ordered Mg0.8Zn0.2In in No. 2 by PET-OMat-S (machine-learned potential) => formation energy -0.06 eV per atom